{"compound": "YNi2C2", "space_group": "Pm", "method": "DFT-r2SCAN", "ρ [g/cm³]": 6.48, "energy above the convex hull of competing phases [meV per atom]": 37, "crystal binding energy relative to isolated atoms [eV atom⁻¹]": 6.06, "total density of states (TDOS) at EF [per eV per atom]": 0.43}
{"compound": "hexagonal WNF", "space_group": "No. 189", "method": "DFT-r2SCAN", "ρ [g/cm³]": 9.01, "energy above the convex hull of competing phases [meV per atom]": 271, "crystal binding energy relative to isolated atoms [eV atom⁻¹]": 5.72, "total density of states (TDOS) at EF [per eV per atom]": 0.32}
{"compound": "tetragonal Cu3In2Ga3P2S6(001)", "space_group": "No. 115", "method": "r2SCAN+rVV10", "surface energy γ [J/m2]": 0.49}
{"compound": "monoclinic SnTeS4", "space_group": "No. 13", "method": "r2SCAN+rVV10", "magnetic moment per atom [μB/atom]": 0.00}
{"compound": "monoclinic Bi2NbO5", "space_group": "No. 13", "method": "r2SCAN+rVV10", "ρ [g/cm³]": 8.26, "energy above the convex hull of competing phases [meV per atom]": 41, "crystal binding energy relative to isolated atoms [eV atom⁻¹]": 5.27, "total density of states (TDOS) at EF [per eV per atom]": 0.04}
{"compound": "WAsO4", "space_group": "P3", "method": "r2SCAN+rVV10", "ρ [g/cm³]": 5.98, "energy above the convex hull of competing phases [meV per atom]": 73, "crystal binding energy relative to isolated atoms [eV atom⁻¹]": 5.65, "total density of states (TDOS) at EF [per eV per atom]": 0.05}
{"compound": "rhombohedral Sn3SbAs", "space_group": "No. 160", "method": "r2SCAN+rVV10", "V/N [Å³ per atom]": 27.2}
{"compound": "FeNi2Zn", "space_group": "Fm-3m", "method": "DFT-r2SCAN", "ρ [g/cm³]": 8.60, "energy above the convex hull of competing phases [meV per atom]": 47, "crystal binding energy relative to isolated atoms [eV atom⁻¹]": 3.99, "total density of states (TDOS) at EF [per eV per atom]": 0.97}
{"compound": "monoclinic In2Si", "space_group": "No. 11", "method": "DFT-r2SCAN", "ρ [g/cm³]": 5.76, "crystal binding energy relative to isolated atoms [eV atom⁻¹]": 3.13, "total density of states (TDOS) at EF [per eV per atom]": 0.30}
{"compound": "Ni4Pd13Sn3", "space_group": "P4mm", "method": "DFT-r2SCAN", "remark": "the magnetic order is undecided", "maximum local magnetic moment [μ_B]": 0.90, "saturation magnetic polarisation Js [T]": 0.15, "absolute spin polarisation at the Fermi level [%]": 41, "magnetic energy difference ΔE = E_other − EFM (lowest-energy other order) [meV per magnetic atom]": 0.0}
{"compound": "rhombohedral Tl2BaTe2O8(01-18)", "space_group": "No. 166", "method": "DFT-r2SCAN", "surface energy γ [J/m2]": 0.25}
{"compound": "cubic TiCo7", "space_group": "No. 225", "method": "DFT-r2SCAN", "maximum local magnetic moment [μ_B]": 2.05, "saturation magnetic polarisation Js [T]": 1.36, "absolute spin polarisation at the Fermi level [%]": 71, "magnetic energy difference ΔE = E_other − EFM (lowest-energy other order) [meV per magnetic atom]": 123}